Formula; Space group; Theory; Electronic density of states near the Fermi level (within about 0.4 eV) [states/eV per atom]; Near-E_F spin polarization [%]; Largest single-site spin moment (m_max) [μ_B]; ΔE_mix vs. Immm Fe3B2 and Immm Ni3B2 [meV atom⁻¹]
Fe2NiB2; Immm; PBEsol; 0.673; -37.88; 1.782; -39.30